Calculations on BaNbS3 in Pm-3m (+1% biaxial strain in the (001) plane) with HSE06 yield a DOS within ~0.2 eV of EF of 0.233 states/eV per atom, an elastic strain energy of 2.774 meV per atom and a mean in-plane stress (negative in compression) of 1.895 GPa.
Calculations on GaMn2Ta in Fm-3m with AM05 yield a formation enthalpy of -0.3 eV/atom.
Calculations on CRu6Ti2 in Fm-3m with r2SCAN yield an atomic volume of 13 A^3/atom.
Calculations on L12 Fe3Ge (ε_biax = +2% in the (001) plane) with TM yield a magnetic moment of 1.6 μ_B/atom. Measurements on unstrained Fe3Ge (cubic, Pm-3m) find a saturation moment per atom of 1.65 μB.